formula	symmetry	case	functional	result	expt.
Al2Tm5Si	Cmcm	-	DFT-r2SCAN	formation energy -0.48 eV per atom	-
Zr2CsCl9	P-6m2	-	DFT-PBE	magnetic moment per atom 0.00 μ_B/atom	-
VOF	P21/c	-	r2SCAN+rVV10	ρ_calc 4.41 g/cm³; formation energy with respect to competing phases 18 meV/atom; cohesion energy 5.88 eV per atom; DOS(EF) 0.33 per eV per atom	VOF (rutile, P42/mnm): density 4.46 g/cm³ (directly observed density)
AsSeI	P3m1	-	r2SCAN+rVV10	ρ_calc 5.43 g/cm³; formation energy with respect to competing phases 38 meV/atom; cohesion energy 2.55 eV per atom	-
orthorhombic TaLaO4	-	start: r²SCAN	G₀W₀@r2SCAN	smallest direct quasiparticle gap from G0W0 on top of r2SCAN 5.58 eV; G₀W₀/r²SCAN gap difference Eg(direct) − Eg(fundamental) 0.22 eV	-
Mn2S3O12	P-1	-	r2SCAN+U	formation energy -1.67 eV per atom	Mn2S3O12 (phase not stated): formation enthalpy -635 kcal/mol (298 K)
WCuRbS4	I-4	-	r2SCAN+rVV10	bulk modulus B 24 GPa	-
NiHgRb2F6	P4/mmm	-	r2SCAN+U	formation energy -2.38 eV per atom	-